As on Ga's site with added H near the interface of Al2O3 on cation-terminated In0.5Ga0.5As(001), interface 2: In0.5Ga0.5As(001)/Al2O3, lower In0.5Ga0.5As face, cation termination, 9.3 Å into In0.5Ga0.5As
functional: HSE
remark: one site in one model; one charge is only metastable; the passivant doesn't stay bonded at the defect; this method missed its lab check
+1/0 CTL relative to the In0.5Ga0.5As VBM: 0.71 eV
+1/-1 CTL relative to the In0.5Ga0.5As VBM: 0.68 eV

As vacancy near the heterointerface of In0.5Ga0.5As grown pseudomorphically on InP(001), 3.7 Å deep in In0.5Ga0.5As from interface 1, site coordinated by 2 Ga and 2 In
functional: r²SCAN
remark: one site in one model; one charge is only metastable; not converged with the cell's size; the same calculation in HSE06 missed its lab check
+1/-1 CTL relative to the In0.5Ga0.5As VBM: 0.48 eV
0/-1 CTL relative to the In0.5Ga0.5As VBM: 0.44 eV
-1/-2 CTL relative to the In0.5Ga0.5As VBM: 0.88 eV